formula	space group	system	theory	volume [Å³/atom]
InGaMgO4	R3m	+0.5% axial strain in the [0001] direction	PBEsol	11.7